Simulation summary

Crystal; Symmetry; Case; Method; Remark; Result
NaZnF3; R3c; -; LDA; doubtful; hole mass (harmonic mean over directions) 1.661 m_e
AgBC4PN3; #160; uniaxial [11-20] strain of +2.4%, laterally clamped; HSE06; doubtful; hole mass (harmonic mean over directions) 2.796 m_e
MgCdCl2; #12; -; vdW-DF-C09; doubtful: the gap is so narrow that the bands may be inverted; hole mass (harmonic mean over directions) 0.317 m_e
CaK2I4; #12; at the lattice parameters of CaTl2I4; HSEsol; doubtful; hole mass (harmonic mean over directions) 1.135 m_e
Ba3PbO5; #215; -; MS2; doubtful; hole mass (harmonic mean over directions) 1.159 m_e
CsKAs3; #69; -; r2SCAN; -; hole mass (harmonic mean over directions) 0.511 m_e
ZrMo2O8 (zirconium molybdate); #164; under 3 GPa pressure; SCAN+rVV10; -; hole mass (harmonic mean over directions) 2.173 m_e
Mo3WTe8; #44; under biaxial strain of +1.5% in the (010) plane; r2SCAN+rVV10; -; "hole mass (harmonic mean over directions) 1.202 m_e; energy relative to the unstrained cell 5.258 meV/atom; mean in-plane stress, positive in tension 2.220 GPa"
C6H4BCl3N2Se; C2/m; -; r2SCAN+rVV10; doubtful; hole mass (harmonic mean over directions) 2.288 m_e
C4H2N10O7; #7; under 6 GPa pressure; r2SCAN+D3(BJ); -; hole mass (harmonic mean over directions) 2.635 m_e
In2O2ClBr; #25; at the lattice parameters of Tl2O2ClBr; SCAN+rVV10; doubtful; hole mass (harmonic mean over directions) 2.169 m_e
Mo4Te7Se; #8; -; TPSS; -; hole mass (harmonic mean over directions) 1.778 m_e
ZrTiPt2Si2; #160; -; OFR2; -; hole mass (harmonic mean over directions) 0.606 m_e
Cs2HI; #127; under biaxial strain of -0.5% in the (001) plane; PBEsol; -; "hole mass (harmonic mean over directions) 2.770 m_e; energy relative to the unstrained cell 0.189 meV/atom; mean in-plane stress, positive in tension -0.119 GPa"
PbLa2Nb2O9; #139; -; r2SCAN; -; hole mass (harmonic mean over directions) 0.982 m_e
Y2LuScS6; #12; -; r2SCAN; -; hole mass (harmonic mean over directions) 0.652 m_e